Simulation summary

Crystal  Space group  Functional  Result
NbSiSb  P4/nmm  r2SCAN  bulk modulus B0 142 GPa
Y4MnS7  Cm  r2SCAN  highest magnetic moment on any atom 4.35 μ_B; magnetization 0.00 T; energy of the lowest non-ferromagnetic order relative to the ferromagnetic state -8 meV per magnetic atom
Ta6Fe7  R-3m  r²SCAN+rVV10  enthalpy of formation -0.10 eV per atom
Sc2InN  P6_3/mmc  rev-vdW-DF2  atomic volume 17.0 A^3/atom